Within transition-state theory on HSE06-D3(BJ)//r2SCAN+rVV10, the reaction MoOCl4 → MoOCl3* + Cl* (opening one of the surface's Si-O bonds) on SiO<sub>2</sub>(101) (α-cristobalite, 4.9 surface Cl/nm²) (1.63 nm² cell, gas at 10 Pa) (remark: r2SCAN+rVV10 missed its lab check on sticking probabilities; a lower path may exist; the product can fall back, so it assumes a further step that takes 1 s; with estimated vibrations) is found to have a log10 of the net rate per site in s⁻¹, ignoring competing reactions (150 °C) of -37.4, a log10 of the net rate per site in s⁻¹, ignoring competing reactions (250 °C) of -30.6, a log10 of the net rate per site in s⁻¹, ignoring competing reactions (350 °C) of -25.9 and a log10 of the net rate per site in s⁻¹, ignoring competing reactions (450 °C) of -23.4.
Within transition-state theory on r2SCAN+rVV10, the reaction Ru(tmm)(CO)3 → Ru(tmm)(CO)2* + CO* (Ru(tmm)(CO)3 = tricarbonyl(trimethylenemethane)ruthenium) at a full inhibitor layer of octylphosphonic acid (bound by OctPO3H2 → PC8H18O3* + ½ H2; 5.7 per nm²) on bare Ru(0001) (1.57 nm² cell, gas at 10 Pa) (remark: not checked against measurements; a surface atom is drawn up, over an unknown barrier; an inhibitor lifts off the surface, over an unknown barrier; from a constrained structure, not a true saddle; includes a rearrangement of the surface; other bonds change too; the final products' energy is unknown; the top may be a constrained point on the way into the layer; with estimated vibrations) is found to have a log10 of the net rate per site in s⁻¹, ignoring competing reactions (150 °C) of -93.1, a log10 of the net rate per site in s⁻¹, ignoring competing reactions (250 °C) of -75.5 and a log10 of the net rate per site in s⁻¹, ignoring competing reactions (350 °C) of -63.6.
Within transition-state theory on ωB97M-V//r2SCAN+rVV10, the reaction RuH(PhEt)* + H2 → RuH(H2)* + PhEt on Si(100)-(2×1), with one H on each dimer atom, carrying the product of Ru(PhEt)(Et-chd) → Ru(PhEt)* + Et-chd (1.18 nm² cell, gas at 10 Pa) (remark: not checked against measurements; a lower path may exist; the adsorbed product is no minimum; the precursor's own reaction is doubtful; the products lie above the transition state) is found to have a log10 of the net rate per site in s⁻¹, ignoring competing reactions (150 °C) of -15.9, a log10 of the net rate per site in s⁻¹, ignoring competing reactions (250 °C) of -11.3, a log10 of the net rate per site in s⁻¹, ignoring competing reactions (350 °C) of -8.3 and a log10 of the net rate per site in s⁻¹, ignoring competing reactions (450 °C) of -6.3.
Within transition-state theory on rev-vdW-DF2//r2SCAN+rVV10, the reaction Ta(NtBu)(NMe2)3 → Ta(NtBu)(NMe2)2* + NMe2* (Ta(NtBu)(NMe2)3 = (tert-butylimido)tris(dimethylamido)tantalum) at a full inhibitor layer of aniline (bound by aniline → C6H6N* + ½ H2; 2.7 per nm²) on clean W(110) surface (1.48 nm² cell, gas at 10 Pa) (remark: not checked against measurements; the inhibitors move aside, over an unknown barrier; the product can fall back, so it assumes a further step that takes 1 s; with estimated vibrations) is found to have a log10 of the net rate per site in s⁻¹, ignoring competing reactions (150 °C) of -17.4, a log10 of the net rate per site in s⁻¹, ignoring competing reactions (250 °C) of -17.7 and a log10 of the net rate per site in s⁻¹, ignoring competing reactions (350 °C) of -17.9.
Within transition-state theory on rev-vdW-DF2//r2SCAN+rVV10, the reaction [C2H3O2]* + HfCpCl3 → Cl* + [C2H3O2]Hf(C5H5)Cl2* (HfCpCl3 = trichloro(cyclopentadienyl)hafnium) at a full inhibitor layer of acetic acid (bound by AcOH + OH* → C2H3O2* + H2O; 6.7 per nm²), less one molecule per cell, on amorphous HfO<sub>2</sub> with 6.7 OH/nm² (1.19 nm² cell, gas at 10 Pa) (remark: not checked against measurements; an unconfirmed saddle; one patch of a glass that a learned potential made; other bonds change too; the product can fall back, so it assumes a further step that takes 1 s; with estimated vibrations) is found to have a log10 of the net rate per site in s⁻¹, ignoring competing reactions (150 °C) of -13.6, a log10 of the net rate per site in s⁻¹, ignoring competing reactions (250 °C) of -13.9 and a log10 of the net rate per site in s⁻¹, ignoring competing reactions (350 °C) of -14.0.
Within transition-state theory on ωB97M-V//r2SCAN+rVV10, the reaction C5H13O3Si* + H* → C5H14O3Si at a full inhibitor layer of trimethoxy(propyl)silane (bound by Si(nPr)(OMe)3 + H* → SiC5H13O2* + CH4O; 2.0 per nm²) on model native oxide of W: a-WO<sub>3</sub>, 4.1 OH nm⁻² (1.46 nm² cell) (remark: r2SCAN+rVV10 missed its lab check on layers' densities and losses; one patch of a glass that a learned potential made; other bonds change too; the reference surface relaxed to a lower form) is found to have a log10 of the net rate per site in s⁻¹, ignoring competing reactions (150 °C) of -11.6, a log10 of the net rate per site in s⁻¹, ignoring competing reactions (250 °C) of -6.9, a log10 of the net rate per site in s⁻¹, ignoring competing reactions (350 °C) of -3.7 and a log10 of the net rate per site in s⁻¹, ignoring competing reactions (450 °C) of -1.4.
Within transition-state theory on rev-vdW-DF2//r2SCAN+rVV10, the reaction MoCl5 → MoCl4* + Cl* at a full inhibitor layer of (dimethylamino)dimethyl(3,3,3-trifluoropropyl)silane (bound by SiMe2(C2H4CF3)(NMe2) + H* → SiC5H10F3* + C2H7N; 1.8 per nm²) on amorphous Al<sub>2</sub>O<sub>3</sub> with 7.2 OH/nm² (1.11 nm² cell, gas at 10 Pa) (remark: not checked against measurements; a product has no bond to the surface, and might desorb; a surface atom is drawn up, over an unknown barrier; an unconfirmed saddle; one patch of a glass that a learned potential made; other bonds change too; the product can fall back, so it assumes a further step that takes 1 s; the slab has a lower form; with estimated vibrations) is found to have a log10 of the net rate per site in s⁻¹, ignoring competing reactions (250 °C) of -6.1, a log10 of the net rate per site in s⁻¹, ignoring competing reactions (400 °C) of -5.6 and a log10 of the net rate per site in s⁻¹, ignoring competing reactions (550 °C) of -6.8.
Within transition-state theory on r2SCAN+rVV10, the reaction [C6H6N]* + Ru(dmpd)2 → dmpd* + [C6H6N]Ru(dmpd) (Ru(dmpd)2 = bis(2,4-dimethylpentadienyl)ruthenium) at a full inhibitor layer of aniline (bound by aniline → C6H6N* + ½ H2; 5.4 per nm²), less one molecule per cell, on clean Cu(111) surface (1.48 nm² cell, gas at 10 Pa) (remark: not checked against measurements; a higher saddle may lie on the way; a surface atom is drawn up, over an unknown barrier; no saddle was found; the products lie above the transition state; with estimated vibrations) is found to have a log10 of the net rate per site in s⁻¹, ignoring competing reactions (150 °C) of -43.0, a log10 of the net rate per site in s⁻¹, ignoring competing reactions (250 °C) of -34.4 and a log10 of the net rate per site in s⁻¹, ignoring competing reactions (350 °C) of -28.6.
The reaction Ru(tmm)(CO)3 → C7H5O3Ru* + H* (by C-H scission; Ru(tmm)(CO)3 = tricarbonyl(trimethylenemethane)ruthenium) at a full inhibitor layer of butanethiol (bound by BuSH + OH* → C4H9S* + H2O; 5.7 per nm²) on wurtzite CoO(0001) with 5.7 bridging OH per nm² (a model of cobalt's native oxide) (1.40 nm² cell, gas at 10 Pa) was studied in transition-state theory on rev-vdW-DF2//r2SCAN+rVV10 (remark: not checked against measurements; a structure isn't fully relaxed; from a constrained structure, not a true saddle; the final products' energy is unknown; this method nearly closes the oxide's gap; with estimated vibrations), where its log10 of the net rate per site in s⁻¹, ignoring competing reactions (150 °C) equals -75.0, its log10 of the net rate per site in s⁻¹, ignoring competing reactions (250 °C) equals -60.8 and its log10 of the net rate per site in s⁻¹, ignoring competing reactions (350 °C) equals -51.1.
Within transition-state theory on rev-vdW-DF2//r2SCAN+rVV10, the reaction RuCpEt(CO)2 → RuC9H10O2* (in which its C bonds to the surface's N; RuCpEt(CO)2 = dicarbonyl(cyclopentadienyl)(ethyl)ruthenium) on bare TaN(100) (cubic, distorted) (1.54 nm² cell, gas at 10 Pa) (remark: this method missed its lab check on sticking probabilities; a structure isn't fully relaxed; its electronic state is in doubt; the ideal slab's distortion is peculiar to this cell; the product can fall back, so it assumes a further step that takes 1 s; with estimated vibrations) is found to have a log10 of the net rate per site in s⁻¹, ignoring competing reactions (150 °C) of -1.8, a log10 of the net rate per site in s⁻¹, ignoring competing reactions (250 °C) of -1.5, a log10 of the net rate per site in s⁻¹, ignoring competing reactions (350 °C) of -1.2 and a log10 of the net rate per site in s⁻¹, ignoring competing reactions (450 °C) of -1.0.
Within transition-state theory on r2SCAN+rVV10, the reaction N-H* + Ru(EtCp)2 → N-Ru(EtCp)* + EtCpH (Ru(EtCp)2 = bis(ethylcyclopentadienyl)ruthenium) on Si-H/NH-terminated β-Si<sub>3</sub>N<sub>4</sub>(0001) (6.0 and 6.0 nm⁻², respectively) (1.50 nm² cell, gas at 10 Pa) (remark: this method missed its lab check on sticking probabilities; other bonds change too; with estimated vibrations) is found to have a log10 of the net rate per site in s⁻¹, ignoring competing reactions (150 °C) of -29.0, a log10 of the net rate per site in s⁻¹, ignoring competing reactions (250 °C) of -23.6, a log10 of the net rate per site in s⁻¹, ignoring competing reactions (350 °C) of -20.0 and a log10 of the net rate per site in s⁻¹, ignoring competing reactions (450 °C) of -17.3.
The reaction [C6H6N]* + Si2Cl6 → Cl* + [C6H6N]Si(SiCl3)Cl2 at a full inhibitor layer of aniline (bound by aniline → C6H6N* + ½ H2; 4.5 per nm²) on clean TiN(100) (1.78 nm² cell, gas at 10 Pa) was studied in transition-state theory on optB88-vdW//r2SCAN+rVV10 (remark: not checked against measurements; a higher saddle may lie on the way; its electronic state is in doubt; other bonds change too; with estimated vibrations), where its log10 of the net rate per site in s⁻¹, ignoring competing reactions (250 °C) equals -22.2, its log10 of the net rate per site in s⁻¹, ignoring competing reactions (400 °C) equals -17.6 and its log10 of the net rate per site in s⁻¹, ignoring competing reactions (550 °C) equals -14.6.
The reaction O-H* + Ru(tmm)(CO)3 → O-Ru(CO)3(tmm·H)* (Ru(tmm)(CO)3 = tricarbonyl(trimethylenemethane)ruthenium) on GaN(0001) slab in which three of every four top gallium atoms carry OH and the fourth carries H<sub>2</sub>O (1.05 nm² cell, gas at 10 Pa) was studied in transition-state theory on optB88-vdW//r2SCAN+rVV10 (remark: r2SCAN+rVV10 missed its lab check on sticking probabilities; includes a surface proton's move; other bonds change too; the polar slab has an unscreened field; the product can fall back, so it assumes a further step that takes 1 s; the slab has a lower form; with estimated vibrations), where its log10 of the net rate per site in s⁻¹, ignoring competing reactions (150 °C) equals -13.2, its log10 of the net rate per site in s⁻¹, ignoring competing reactions (250 °C) equals -13.3, its log10 of the net rate per site in s⁻¹, ignoring competing reactions (350 °C) equals -13.5 and its log10 of the net rate per site in s⁻¹, ignoring competing reactions (450 °C) equals -13.5.
The reaction C2H3O2* + H2 → AcOH + H* at a full inhibitor layer of acetic acid (bound by AcOH → C2H3O2* + H*; 3.2 per nm²) on bare C54-TiSi2(001) (1.57 nm² cell, gas at 10 Pa) was studied in transition-state theory on optB88-vdW//r2SCAN+rVV10 (remark: r2SCAN+rVV10 missed its lab check on layers' densities and losses; other bonds change too; the loss may only thin the layer; the saddle covers only part of the step; the slab has a lower form), where its log10 of the net rate per site in s⁻¹, ignoring competing reactions (150 °C) equals -11.2, its log10 of the net rate per site in s⁻¹, ignoring competing reactions (250 °C) equals -7.3, its log10 of the net rate per site in s⁻¹, ignoring competing reactions (350 °C) equals -4.7 and its log10 of the net rate per site in s⁻¹, ignoring competing reactions (450 °C) equals -3.1.
The reaction C2H3O2* + H2O → AcOH + OH* at a full inhibitor layer of acetic acid (bound by AcOH → C2H3O2* + ½ H2; 7.2 per nm²) on bare Pt(111) (1.67 nm² cell, gas at 10 Pa) was studied in transition-state theory on optB88-vdW//r2SCAN+rVV10 (remark: r2SCAN+rVV10 missed its lab check on layers' densities and losses; a higher saddle may lie on the way; includes a rearrangement of the surface), where its log10 of the net rate per site in s⁻¹, ignoring competing reactions (150 °C) equals -3.4, its log10 of the net rate per site in s⁻¹, ignoring competing reactions (250 °C) equals -1.7, its log10 of the net rate per site in s⁻¹, ignoring competing reactions (350 °C) equals -1.0 and its log10 of the net rate per site in s⁻¹, ignoring competing reactions (450 °C) equals -0.7.
The reaction AlCl3 → AlCl2* + Cl* at a full inhibitor layer of butanethiol (bound by BuSH → C4H9S* + ½ H2; 5.9 per nm²), less one molecule per cell, on clean Mo(110) surface (1.54 nm² cell, gas at 10 Pa) was studied in transition-state theory on optB88-vdW//r2SCAN+rVV10 (remark: not checked against measurements; from a constrained structure, not a true saddle; the top may be a constrained point on the way into the layer; with estimated vibrations), where its log10 of the net rate per site in s⁻¹, ignoring competing reactions (150 °C) equals -1.6, its log10 of the net rate per site in s⁻¹, ignoring competing reactions (250 °C) equals -1.3 and its log10 of the net rate per site in s⁻¹, ignoring competing reactions (350 °C) equals -1.1.